Simulation summary

Crystal  Case  Functional  Remark  Result
AlMe2Cl adsorbed on bare diamond(100), with symmetric dimers (2×1)  non-dissociative adsorption, θ = 0.99 nm⁻²  r2SCAN+rVV10  partly dissociated, with a bond stretched by over 18%; at best metastable, as a reacted form is lower in r2SCAN+rVV10  VL shift upon adsorption -0.10 eV
Si2H6/chlorinated m-HfO2(-111) with 2.3 terminal + 6.9 bridging Cl nm⁻²  non-dissociative adsorption, θ = 0.76 nm⁻²  r2SCAN+rVV10  -  VL shift upon adsorption -0.03 eV
adsorbed NH2 on Si(111):OH with every surface Si site bearing one OH  non-dissociative adsorption, θ = 0.87 nm⁻²  r2SCAN+rVV10  an idealized termination  VL shift upon adsorption -0.18 eV; absolute value of the Hirshfeld magnetic moment on the adsorbate 0.13 Bohr magnetons